Computed values

According to DFT (LDA), AlB4N5 in No. 119 (-1.5% biaxial strain in the (001) plane) has a calculated smallest direct gap of 3.756 eV.
According to r2SCAN+D3(BJ), BiTeBr in No. 11 has a calculated smallest direct gap of 1.670 eV. In experiments on BiTeBr (P3m1), the smallest direct gap is 0.59 eV (absorption edge).